DFT results

r²SCAN run on AgInSn (space group Cm) finished: computed electronic band gap = 0.00 eV